First-principles data

crystal	space group	system	method	remark	result
VWGe4	C2/m	-	PET-OMAD-S (machine-learned potential)	without LO-TO splitting	highest optical phonon frequency at Γ 266 1/cm
Sc2AlN3	I4/mmm	+2% biaxial strain in the (001) plane	MACE-MPA-0 (machine-learned potential)	-	strain energy 8.302 meV atom⁻¹; mean in-plane normal stress in the tension-positive convention 5.931 GPa
lutetium gallium telluride Lu₂GaTe	R3̄m, No. 166	-	PET-MAD-S 1.6 (machine-learned potential)	-	modulus of rigidity (Hill average) 24.19 GPa; VRH-averaged elastic modulus E 63.78 GPa; single-crystal elastic constant C11 85.54 GPa; single-crystal elastic constant C12 37.94 GPa; single-crystal elastic constant C13 49.42 GPa; single-crystal elastic constant C33 83.54 GPa
PdRhIn₂ intermetallic	P4/mmm, No. 123	-	PBEsol	-	density of states within about 0.2 eV of the Fermi energy 0.488 states/eV per atom; average vF 5.392 10⁵ m/s; modulus of rigidity (Hill average) 38.11 GPa; VRH-averaged elastic modulus E 105.7 GPa; single-crystal elastic constant C11 184.0 GPa; single-crystal elastic constant C12 134.5 GPa
ordered In₀.₄Al₀.₆P₀.₄Sb₀.₆	R3m, No. 160	at a pressure of 2 GPa	r2SCAN	-	unit-cell parameter a 4.233 Å; cell parameter along the c axis 52.12 Å; ρ_calc 4.544 g cm⁻³; mean nearest-neighbour (NN) spacing 2.545 Å; smallest first-neighbour distance of antimony 2.612 Å; distance from antimony to the furthest atom in its first coordination sphere 2.774 Å
Sn₂CGe	P6₃mc, No. 186	-3.6% equibiaxial strain in (101̄0)	LDA	-	lowest optical-branch frequency at the BZ center (negative for an imaginary mode) 34.83 1/cm
Co₄PtNi intermetallic	P6/mmm, No. 191	at a pressure of 6 GPa	PET-OMat-S (machine-learned potential)	without LO-TO splitting	highest optical phonon frequency at Γ 296 1/cm
Pt₃Ni₂ intermetallic	C2/m, No. 12	at the lattice parameters of Rh₃Ni₂	r2SCAN	-	density of states within about 0.2 eV of the Fermi energy 0.974 states/eV per atom; spin polarization near EF -50.90 %; largest on-site spin moment 0.851 μ_B